β1-Ni3Si, neutral interstitial H atom (H_i), 32-site supercell, μ_Si at the Si-rich limit
functional: TPSS
remark: doubtful: it includes the strain energy of another functional's geometry
formation energy: -0.12 eV

Hf2TiCN2 (I4/mmm), neutral C-on-N antisite, 30-atom cell, from the pure elements
functional: SevenNet-l3i5 (machine-learned potential)
formation energy: 1.65 eV

Sn2TaS3Se3 (Cm, No. 8)
functional: optB86b-vdW
density of states within about 0.2 eV of the Fermi level: 0.220 states/eV per atom

FeMg2SrH8 (P-3m1, No. 164), neutral antisite Fe on the Mg sublattice (Fe_Mg), 36-atom supercell
functional: GGA-PBE
mean outward shift of the defect site's first shell of neighbours: -0.182 Å
largest shift of a host atom: 0.182 Å

InTe (P-6m2, No. 187), 2D form, layer count 1
functional: SCAN
remark: doubtful
electron effective mass: 0.15 electron masses

wurtzite AlSb (P63mc), (11-20) surface, 4.4 Å film
functional: HSE06@PBE
ionization energy: 5.67 eV
observed: AlSb (phase not stated): ionisation energy 5.22 eV (photothreshold)

ZnHg4CdSe6 (Cm, No. 8), (010) face, slab thickness = 19.2 Å
functional: GGA-PBEsol
mean distance to the nearest neighbour: 2.549 Å
distance between the film's outermost nuclei: 17.61 Å
shortest distance between two atoms: 2.419 Å

TiHfS4 (Pc, No. 7), (010) face, slab thickness = 6.2 Å
functional: GGA-PBE
ionization energy: 6.61 eV